| formula | symmetry | method | result |
|---|---|---|---|
| C₆H₁₃NO₃ | P1̄ | r²SCAN+rVV10 | energy above the convex hull 134 meV/atom; crystal binding energy relative to isolated atoms 4.32 eV/atom; ρ 1.35 g/cc |
| ScZrIrZn | F-43m | r2SCAN meta-GGA | ΔE_f -0.7 eV/atom |